When the gas-phase dissociation Ir(CO)(CNMe)⁺ → Ir(CO)⁺ + CNMe (CNMe: methyl isocyanide) is calculated with ωB97M-V//ωB97X-D3(BJ) (remark: not checked against measurements; a ground state's spin is unsure; the ion may have a lower form), the dissociation energy at 0 K is 3.17 eV.
When the reaction MoO2Br2 → MoO2Br2* (between the inhibitors) at a full inhibitor layer of bis(dimethylamino)dimethylsilane (bound by SiMe2(NMe2)2 → SiC6H17N2* + ½ H2; 2.0 per nm²) on bare Mo(110) surface (slab cell with a surface area of 1.54 nm²) is calculated with optB88-vdW//r²SCAN+rVV10 (remark: not checked against measurements; the inhibitors move aside, over an unknown barrier), the reaction energy from the separated reactants to the adsorbed products is -4.14 eV.
When an In atom (neighbours O at 2.06, 2.19, 2.20 and 2.20 Å; nearest metal Zn at 3.00 Å; 2.22 Å from the defect) with the most spin in its sphere at an O vacancy (charge +1; the missing O was bonded to 1 In and 3 Zn; nearest metals Zn at 1.9 Å, Zn at 2.0 Å, In at 2.2 Å, Zn at 2.4 Å and Ga at 3.4 Å) in amorphous InGaZnO4 is calculated with HSE06 on r²SCAN geometries (remark: not checked against measurements; a learned potential made the glass; it may ionize in a larger cell; this method's Ga and In couplings were 30 to 70% too small in two measured radicals; the isotropic part lacks core polarization; this form is never the stable one in HSE06), the isotropic hyperfine parameter a for In-115 is 5236 MHz, the A_min(¹¹⁵In) (hyperfine principal value of smallest magnitude) is 5181 MHz, the principal ¹¹⁵In hyperfine coupling constant of intermediate magnitude is 5184 MHz and the principal ¹¹⁵In hyperfine coupling constant of greatest magnitude is 5344 MHz.
We ran transition-state theory on HSE06-D3(BJ)//r²SCAN+rVV10 on the reaction H* + H* → H2(g) (recombinative desorption) at neighbouring atoms of two dimers in one row (Si-H and Si-H) on otherwise clean silicon (001)-2×1 surface with one phosphorus atom just beneath the site (lateral cell area of 2.36 nm²) (remark: r2SCAN+rVV10 missed its lab check on barriers; a bare dimer is flat rather than buckled in some state; its electronic state is in doubt) and found that its lg(k/s⁻¹) at 400 °C is -4.4, its lg(k/s⁻¹) at 600 °C is -0.2, its lg(k/s⁻¹) at 800 °C is 2.4 and its lg(k/s⁻¹) at 1000 °C is 4.1.
When CH3NCH on Al/Ni-terminated NiAl(110) is calculated with rev-vdW-DF2, the net Bader charge of the adsorbate is -1.09 e, the ΔWF on adsorption, 0.94 nm² per adsorbate is -0.69 eV and the wavenumber of the stiffest harmonic adsorbate mode is 3008 1/cm.
When the reaction O-H* + MoO2Br2 → O-MoO2Br* + HBr on a-HfO2 slab with 6.7 surface OH per nm² (lateral cell area 1.19 nm², under 10 Pa of gas) is calculated with transition-state theory on HSE06-D3(BJ)//r²SCAN+rVV10 (remark: r2SCAN+rVV10 missed its lab check on sticking probabilities; one patch of a glass that a learned potential made; with estimated vibrations), the log10(net TOF / s⁻¹) at 150 °C, without competing reactions is 3.9, the log10(net TOF / s⁻¹) at 250 °C, without competing reactions is 4.1, the log10(net TOF / s⁻¹) at 350 °C, without competing reactions is 4.1 and the log10(net TOF / s⁻¹) at 450 °C, without competing reactions is 4.1.
We ran r²SCAN-D4//ωB97X-D3(BJ) on gaseous Mo(NtBu)(OH)⁺ (triplet, cation of: (tert-butylimido)(hydroxo)molybdenum) (remark: the singlet is spin-contaminated, so the true gap is probably about twice this) and found that its triplet-to-singlet electronic energy change is 0.27 eV.
We ran r²SCAN-D4/SMD//B3LYP-D4 with 12 explicit outer waters on the ionization of [Fe(H3SiO4)(H2O)5]²⁺ in water to H⁺ and the conjugate base [Fe(H3SiO4)(OH)(H2O)4]⁺ (ligand, in any protonation state: silicate) (remark: the same calculation in ωB97M-V/SMD missed its lab check; the method's mean absolute error on like measurements is 2.6 log units) and found that its acidity constant pK_a at 25 °C is 2.8.
We ran PBEsol on r²SCAN+rVV10 geometries on La dopant on the Ga sublattice at the (21-30)-plane 180° domain wall in wurtzite GaN (IDB* structure, kink-kink separation 2.5 cells, kink-mediated wall motion using the existing kinks, defect charge state q = 0, areal density 1/(87 Å²) on the wall) (remark: not checked against measurements) and found that its ΔE‡ of the domain-wall step through the defect, easier direction is 0.770 eV, its activation energy for the domain wall to step through the defect (harder direction) is 0.793 eV, its maximum cumulative energy rise as the domain wall passes the defect, easier direction is 1.278 eV, its overall energy barrier for the domain wall to pass the defect, harder direction is 1.388 eV and its pristine-wall migration barrier for the same area of wall is 1.095 eV.
We ran RPBE ΔSCF on r²SCAN+rVV10 geometries on an N atom (bonded to 2 C and Zr; one of 2 alike) of intact adsorbed Zr(NMe2)4 on Ru(0001) slab with an ordered (2×2) overlayer of O adatoms in threefold hcp positions (¼ monolayer) (θ = 0.99 nm⁻²) (remark: not checked against measurements; the hole is probably overscreened in this small cell) and found that its N 1s binding energy shift relative to N bonded to 2 C and Zr in gas-phase Zr(NMe2)4, with the work function of the adsorbate-free surface added is -0.07 eV.
We ran HSE06 on r²SCAN geometries on a Ga atom (bonded to 4 O; 3.71 Å from the defect) at interstitial H (charge +1; as a hydroxyl; nearest metals Ga at 2.6 Å, In at 2.6 Å, Ga at 2.7 Å, In at 2.8 Å and In at 3.0 Å) in amorphous oxide with a metal composition of In:Ga:Zn = 2:3:1 (remark: such values missed their lab check; a learned potential made the glass) and found that its NQCC C_Q for Ga-71 is 11.1 MHz.
We ran RPBE ΔSCF on r²SCAN+rVV10 geometries on a Mo atom (bonded to 6 F, and to N of the surface) of intact adsorbed MoF6 on bare TiN (100) substrate (θ = 0.86 nm⁻²) (remark: its lab check passed, but had no case like this; its calibration, in a metal, may not carry over; less sure for a transition metal in a compound) and found that its Mo 3d5/2 BE (vs. E_F, one-point calibration to experiment) is 230.05 eV.
When Sn-O bond scission in Sn(OH)3-OSi(OH)3 (Sn silicate cluster model) by aqueous HF in the presence of H3O⁺ (with 3 extra waters treated explicitly, 1 mol L⁻¹ preassembled etchant, metal first coordinates the incoming group) is calculated with LC-ωPBE-D3(BJ)/SMD//B3LYP-D4 (remark: this method missed its lab check; the metal has fewer neighbors than in many solids, so may react far more easily than its film; the metal may hold too few waters; ωB97M-V's barriers on metals are below measured ones; forms with a further bridge, which can be much lower, were left out), the overall free-energy barrier ΔG‡ (25 °C, largest climb from the reactants or any earlier minimum) is 70.0 kJ mol⁻¹ and the log10 of the reaction rate per bond in 1/s from the Eyring equation at 25 °C with the preassociated etchant complex at 1 M is 0.5.
We ran RPBE//r²SCAN+rVV10 on the reaction BCl3(g) → BCl2* + Cl* (dissociative adsorption; BCl2 goes to the Si rest atom and Cl to the Si adatom) at an adatom and the nearest rest atom (bare Si and bare Si) on clean Si(111)-2×2 with adatoms (lateral cell size 1.54 nm²) (remark: r2SCAN+rVV10 missed its lab check on barriers) and found that its activation energy from the adsorbed state is 0.18 eV, its E_TS relative to the separated reactants is -0.27 eV and its E_a (reverse) is 1.05 eV.
When cubic zinc-blende AlN with 25% of the cations substituted by Sc (unstressed, disorder represented by a single Al36Sc12N48 quasirandom cell) is calculated with HSE06 on r²SCAN+rVV10 geometries (remark: not checked against measurements), the valence-band-edge shift from the wurtzite phase, referenced to the anions is -0.18 eV and the ΔCBM vs. wurtzite, anion alignment is -0.84 eV.
We ran HSE06-D3(BJ)//r²SCAN+rVV10 on the reaction SiHCl3(g) → SiCl3* + H* (dissociative adsorption) at two neighbouring atoms of a step's edge (bare Si and bare Si) on 4H-SiC(000-1) with single-bilayer steps and hydrogen passivation everywhere but the reaction site (lateral cell area of 2.62 nm²) (remark: r2SCAN+rVV10 missed its lab check on barriers; a barrierless path may exist; a spin crossing wasn't calculated; a structure isn't fully relaxed; its electronic state is in doubt) and found that its activation energy from the adsorbed state is 0.02 eV, its transition state energy with respect to the isolated reactants is -0.58 eV, its energy barrier of the reverse step is 2.91 eV and its effective energy barrier (largest climb from any state to any later state on the path) is 0.02 eV.
When Sn on B's site in BN (space group F-43m) (charge +1, no free-carrier scattering, 1e20 defects/cm³) is calculated with r²SCAN + T-matrix and Boltzmann transport (remark: this method missed its lab check on dopants that give free carriers; the defect's scattering is probably a little low), the lattice thermal conductivity (T = 300 K, boundary mean free path Λ_b = 20 nm) is 55.9 W m⁻¹ K⁻¹, the lattice thermal conductivity (T = 300 K, boundary mean free path Λ_b = 100 nm) is 134 W m⁻¹ K⁻¹ and the lattice thermal conductivity (T = 300 K, boundary mean free path Λ_b = 1000 nm) is 217 W m⁻¹ K⁻¹.
We ran HSE06 on r²SCAN+rVV10 geometries on GaN (wurtzite), Sc content 50% of all cation sites, adjacent basal planes filled in turn by Sc (zero stress, Ga24Sc24N48 supercell, lowest-energy unconstrained polarization switching path found for 48 formula units) and found that its theoretical E_g (at the transition state) is 3.29 eV.
When the gas-phase oxidative addition of N2H4 to Co(CO)3 to form Co(NH2)2(CO)3 is calculated with ωB97X-D3(BJ), the ΔS‡ (298 K, 1 bar, doublet path, vs. separated reactants) is -163.1 J/(mol K) and the zero-point vibrational energy contribution to the enthalpy of activation from separated reactants along the doublet path is -0.2 kJ mol⁻¹.
When a carbon dopant on a nitrogen site (C_{N}) in wurtzite AlN is calculated with DD-RSH-CAM (remark: this method missed its lab check on levels), the photoluminescence linewidth at room temperature for recombination of a conduction-band electron with the defect in charge state 0 is 0.64 eV.
When the gallium vacancy (V_{Ga}) in CuAu-type In0.5Ga0.5As (μ_tot(q = -1) = 0 μB, μ_tot(q = -2) = 1 μB) is calculated with r2SCAN (remark: the spin is unsure; may be a broken-symmetry spin state; depends on the cell's size; from an extrapolated curve; such values missed their lab check), the reorganization energy in charge state -1, from the optimized geometry of charge state -2 is 0.08 eV and the dimensionless Huang–Rhys coupling constant S for the defect relaxing in charge state -1 from its charge -2 geometry is 8.2.
We ran r²SCAN+rVV10 on tetragonal (P42/nmc) Hf0.5Zr0.5O2 co-doped with La on 6.25% and Sc on 6.25% of the cation sites, with compensating vacancies on 3.12% of the O sites (unstressed, disorder represented by a single Hf14Zr14La2Sc2O62 quasirandom cell) (remark: the tetragonal cell is distorted, and is tetragonal only on average) and found that its mean Z* of La is 4.22 e, its mean Z* of Hf is 5.20 e, its mean Z* of Zr is 5.38 e, its mean Z* of Sc is 3.96 e and its mean Z* of O is -2.65 e.
When H in place of one W atom in the top plane of the W(110) surface (H sits at the side of the vacancy, whose formation is included) is calculated with RPBE on rescaled rev-vdW-DF2 geometries (remark: the same calculation in rev-vdW-DF2 missed its lab check on pure metals; metastable, as the impurity lies lower away from the site), the substitution energy (H taken from gaseous ½ H2, W returned to solid W) is 1.13 eV and the ΔE_seg (this site minus the equivalent site at 4.4 Å depth) is -1.90 eV.
We ran LDA on Pca2₁ HfO2 with 12.5% Er on cation sites, compensated by vacancies on 3.12% of O sites (no applied stress, one quasirandom Hf28Er4O62 supercell, single-domain homogeneous reversal, Pbcm-mediated, O crossing from one side of the cation planes to the other) (remark: not checked against measurements) and found that its activation barrier for ferroelectric switching is 177.7 meV per formula unit, its relative energy of the reversed state (initial state = 0, dopants not redistributed) is 19.2 meV per formula unit and its P_s = ΔP/2 along the c axis is 70.7 μC cm⁻².
We ran r²SCAN+rVV10 on the band of the O-H stretch of hydrogen-bonded OH bonded to two Al and Hf (2 modes per cell) at the reacting site before the step O-HfCl3* + H2O → O-HfCl2(OH)* + HCl (earlier: HfCl4 binds at O-H and loses Cl as HCl) on hydroxylated α-Al2O3(0001), with 15.3 bridging OH per nm² (1.4 nm² cell) and found that its average interatomic distance in the bonds that stretch is 0.986 Å, its longitudinal Cartesian force constant between the bonded atoms is 38.9 eV/Å² and its d_HB(H···O) is 2.03 Å.
We ran r2SCAN on an O atom (bonded to 1 In and 2 Ga; 3.18 Å from the defect) at an O vacancy holding one H (charge +1; as H on metal; the missing O was bonded to 4 In; nearest metals In at 2.1 Å, In at 2.2 Å, In at 2.3 Å, Ga at 3.3 Å and In at 3.6 Å) in amorphous In-Ga oxide (In:Ga = 1:2) (remark: such values missed their lab check; a learned potential made the glass) and found that its ¹⁷O NMR quadrupolar coupling parameter C_Q is 4.97 MHz and its quadrupole asymmetry parameter η is 0.27.
When one Mo atom filling a single Al vacancy 4.1 Å beneath the Al/Co-terminated (110) facet of CoAl is calculated with rev-vdW-DF2, the vertical position of Mo above the clean surface's outermost atoms is -4.08 Å, the Mo displacement from the ideal lattice site is 0.04 Å, the shortest Mo–Co distance is 2.42 Å, the shortest Mo–Al distance is 2.86 Å, the Bader charge on Mo is 0.41 e and the maximum relaxation distance of any host atom is 0.07 Å.
We ran HSE06 ΔSCF on r²SCAN+rVV10 geometries on an N atom (in Cl3H3MoN2; bonded to H, N and Mo) of the adsorbed product of the step N-MoCl4* + N2H4 → N-MoCl3(NHNH2)* + HCl (earlier: MoCl5 binds at N-H and loses Cl as HCl) on β-Si3N4 (0001) with surface densities of 6.0 nm⁻² for NH2 and 6.0 nm⁻² for NH (θ = 0.67 nm⁻²) (remark: its lab check passed, but had no case like this; the product may have lower forms) and found that its N 1s XPS binding energy referred to the vacuum level of the surface before adsorption and calibrated to a single measured peak is 402.20 eV and its N 1s binding energy shift relative to the substrate peak is 1.76 eV.
When an O atom (bonded to 2 Ga and 1 Zn; 3.41 Å from the defect) at an O vacancy holding one H (charge -1; as H on metal; the missing O was bonded to 2 Ga and 1 Zn; nearest metals Zn at 1.2 Å, Ga at 1.8 Å, Ga at 2.2 Å, Zn at 3.1 Å and Zn at 3.6 Å) in amorphous oxide with a metal composition of In:Ga:Zn = 1:3:2 is calculated with r2SCAN (remark: not checked against measurements; a learned potential made the glass; metals trap two of the electrons, and in HSE06 such forms are almost never as stable as charge +1; includes a lasting rearrangement of the glass; without the cell's charged background, about 0.2 eV higher per unit of positive charge; with the core hole its sign may differ), the initial-state ΔBE(O 1s) vs. the O mean in the defect-free film is -0.34 eV and the defect-induced initial-state shift in the O 1s binding energy of the same atom is 0.17 eV.
We ran r²SCAN+rVV10 on a vertical stack of GaSe-type monolayer GaTe (top) and polar monolayer α-In2Se3 (bottom) (1×1 on 1×1 cells, the polar layer strained to fit, the polar layer's dipole away from GaSe-type GaTe, which lies on its sixfold side) (remark: not checked against measurements) and found that its valence band edge of GaSe-type GaTe relative to the vacuum below the polar layer is -4.388 eV, its conduction band offset (GaSe-type GaTe's edge minus the polar layer's) is 1.484 eV and its conduction band edge of GaSe-type GaTe relative to the vacuum below the polar layer is -2.608 eV.
When a C atom (in CF; bonded to F, and to 3 Al of the surface) of reacted CF2 (split into CF (on Al) and F (on Al)) on pristine Al(111) (θ = 0.91 nm⁻²) is calculated with r²SCAN ΔSCF on r²SCAN+rVV10 geometries (remark: its lab check passed, but had no case like this; other products may be lower), the C 1s BE (vs. E_F, one-point calibration to experiment) is 283.58 eV.
When gaseous CF3NO (name: trifluoronitrosomethane) is calculated with CCSD(T)//ωB97X-D3(BJ) (remark: not checked against measurements), the electron affinity (vertical) is 0.69 eV and the E(neutral) − E(anion) at the anion's equilibrium geometry is 2.34 eV.